Simulation summary

compound  space group  functional  shear modulus [GPa]  Young's modulus [GPa]  Poisson ratio  density [g/cm³]  hydrostatic bulk modulus [GPa]  universal anisotropy index  expt.
MgCu2  Fd-3m  DFT-r2SCAN  32.7  88.9  0.36  5.97  104  1.0  shear modulus = 36 GPa (Voigt average from measured stiffnesses), density = 5.76 g/cm³ (single crystal, 298 K), bulk modulus = 87.99 GPa (298 K, adiabatic)
AgGa4Al7  P-3m1  DFT-r2SCAN  21.0  58.0  0.38  4.85  82.2  0.29  -